Relaxed structures from a DFT study of AlBrI adsorbed on Al-terminated D023-ZrAl3(110)

They can include metastable forms and reference structures, such as a clean host or a free molecule. Learned potentials proposed many of the starting structures, and made any amorphous part.

A slab (Al67BrIZr18), relaxed in rev-vdW-DF2 with the first 48 atoms held:
87
Lattice="12.1265 0 0 -0.2084 12.1247 0 0 0 25" pbc="T T F"
Al 6.063 0 6
Al 0.993 1.01 6
Al 8.05 2.021 6
Al 2.979 3.031 6
Al 10.036 4.042 6
Al 4.966 5.052 6
Al -0.104 6.062 6
Al 6.952 7.073 6
Al 1.882 8.083 6
Al 8.938 9.094 6
Al 3.869 10.104 6
Al 10.925 11.114 6
Al 3.529 0.505 7.417
Zr 10.662 1.439 7.417
Zr 5.437 2.602 7.417
Al 0.444 3.537 7.417
Al 7.502 4.546 7.417
Zr 2.508 5.481 7.417
Zr 9.41 6.644 7.417
Al 4.416 7.579 7.417
Al 11.474 8.588 7.417
Zr 6.481 9.523 7.417
Zr 1.256 10.685 7.417
Al 8.389 11.62 7.417
Al 6.063 0 8.834
Al 0.993 1.01 8.834
Al 8.05 2.021 8.834
Al 2.979 3.031 8.834
Al 10.036 4.042 8.834
Al 4.966 5.052 8.834
Al -0.104 6.062 8.834
Al 6.952 7.073 8.834
Al 1.882 8.083 8.834
Al 8.938 9.094 8.834
Al 3.869 10.104 8.834
Al 10.925 11.114 8.834
Zr 3.451 0.581 10.25
Al 10.584 1.516 10.25
Al 5.515 2.525 10.25
Zr 0.522 3.46 10.25
Zr 7.423 4.623 10.25
Al 2.43 5.558 10.25
Al 9.488 6.567 10.25
Zr 4.495 7.502 10.25
Zr 11.396 8.665 10.25
Al 6.403 9.599 10.25
Al 1.334 10.608 10.25
Zr 8.467 11.543 10.25
Al 6.065 0.003 11.586
Al 8.05 2.017 11.588
Al 10.046 4.038 11.579
Al 12.02 6.077 11.591
Al 1.878 8.08 11.589
Al 3.864 10.106 11.588
Al 1.005 1.02 11.72
Al 2.956 3.008 11.74
Al 4.977 5.057 11.699
Al 6.95 7.07 11.694
Al 8.959 9.11 11.721
Al 10.912 11.1 11.726
Zr 9.42 6.628 13.048
Zr 6.475 9.54 13.046
Zr 10.649 1.441 13.05
Zr 5.433 2.606 13.067
Zr 2.493 5.503 13.053
Zr 1.265 10.677 13.062
Al 0.474 3.487 13.338
Al 3.468 0.553 13.387
Al 7.439 4.61 13.414
Al 4.516 7.505 13.359
Al 11.432 8.619 13.432
Al 8.453 11.556 13.416
Al 6.062 0.009 14.244
Al 8.041 2.017 14.243
Al 10.004 4.022 14.228
Al 1.917 8.12 14.235
Al 3.879 10.106 14.245
Al 11.945 6.031 14.32
Al 1.006 1.042 14.55
Al 6.973 7.088 14.491
Al 8.956 9.101 14.546
Al 2.985 2.995 14.571
Al 4.999 5.021 14.593
Al 10.916 11.099 14.551
Al 2.349 5.612 15.749
Br 0.332 5.765 17.052
I 4.392 5.665 17.436

A slab (Al67BrIZr18), relaxed in rev-vdW-DF2 with the first 48 atoms held:
87
Lattice="12.1265 0 0 -0.2084 12.1247 0 0 0 25" pbc="T T F"
Al 6.063 0 6
Al 0.993 1.01 6
Al 8.05 2.021 6
Al 2.979 3.031 6
Al 10.036 4.042 6
Al 4.966 5.052 6
Al -0.104 6.062 6
Al 6.952 7.073 6
Al 1.882 8.083 6
Al 8.938 9.094 6
Al 3.869 10.104 6
Al 10.925 11.114 6
Al 3.529 0.505 7.417
Zr 10.662 1.439 7.417
Zr 5.437 2.602 7.417
Al 0.444 3.537 7.417
Al 7.502 4.546 7.417
Zr 2.508 5.481 7.417
Zr 9.41 6.644 7.417
Al 4.416 7.579 7.417
Al 11.474 8.588 7.417
Zr 6.481 9.523 7.417
Zr 1.256 10.685 7.417
Al 8.389 11.62 7.417
Al 6.063 0 8.834
Al 0.993 1.01 8.834
Al 8.05 2.021 8.834
Al 2.979 3.031 8.834
Al 10.036 4.042 8.834
Al 4.966 5.052 8.834
Al -0.104 6.062 8.834
Al 6.952 7.073 8.834
Al 1.882 8.083 8.834
Al 8.938 9.094 8.834
Al 3.869 10.104 8.834
Al 10.925 11.114 8.834
Zr 3.451 0.581 10.25
Al 10.584 1.516 10.25
Al 5.515 2.525 10.25
Zr 0.522 3.46 10.25
Zr 7.423 4.623 10.25
Al 2.43 5.558 10.25
Al 9.488 6.567 10.25
Zr 4.495 7.502 10.25
Zr 11.396 8.665 10.25
Al 6.403 9.599 10.25
Al 1.334 10.608 10.25
Zr 8.467 11.543 10.25
Al 6.067 0 11.588
Al 8.046 2.019 11.586
Al 10.034 4.046 11.588
Al -0.101 6.067 11.589
Al 1.868 8.085 11.59
Al 3.872 10.094 11.58
Al 0.996 1.012 11.694
Al 2.975 3.02 11.699
Al 4.989 5.077 11.741
Al 6.943 7.061 11.72
Al 8.953 9.106 11.727
Al 10.908 11.094 11.722
Zr 10.644 1.444 13.046
Zr 1.272 10.675 13.048
Zr 5.432 2.607 13.067
Zr 2.487 5.496 13.053
Zr 9.419 6.635 13.062
Zr 6.479 9.535 13.05
Al 4.468 7.549 13.339
Al 3.463 0.566 13.415
Al 0.518 3.44 13.359
Al 7.452 4.606 13.388
Al 11.442 8.628 13.434
Al 8.455 11.557 13.417
Al 6.067 0.008 14.243
Al 8.04 2.022 14.244
Al 10.035 4.03 14.246
Al 11.987 6.025 14.235
Al 3.887 10.136 14.228
Al 1.913 8.162 14.318
Al 0.977 0.989 14.491
Al 10.917 11.096 14.546
Al 3.009 2.997 14.592
Al 5.002 5.046 14.572
Al 6.921 7.058 14.55
Al 8.954 9.101 14.55
Al 2.378 5.637 15.751
Br 2.19 7.649 17.052
I 2.358 3.587 17.43
